Calculated properties

We ran DFT (LDA) on the (11-20) surface of Cd2PCl [R3m] (8.6 Å film) and found that its conduction band minimum below the vacuum level is 4.67 eV.
When a (100) slab of InGa2PAs2 [Imm2] (d_slab = 8.1 Å) is calculated with HSE06@PBE, the conduction band minimum below the vacuum level is 3.68 eV.